DFT results

bare α-quartz SiO2(0001), closed by siloxane bridges, reaction N2H4 → NHNH2* + H* (dissociative adsorption), 1.44 nm² cell by r2SCAN+rVV10 (remark: not checked against measurements) -> pre-reaction adsorption energy (negative = energetically favorable) -0.40 eV, reaction energy from separated reactants to product at the most stable site found -0.27 eV